DFT results

r²SCAN predicts that the recoil ejection of H from the surface of initially bare Ge(100), with buckled dimers (p(2×2)), then modified (added HCl: 4.7 per nm²) (kick along the outward normal to the H atom, which has 1 H-Ge bond to the surface and lies 0.50 Å below the highest atom, 1.28 nm² cell at 0 K) (remark: Bader's method divides the host's own bonds unreliably) has a pre-recoil average Bader net charge of the germanium atoms bonded to it of 0.63 e.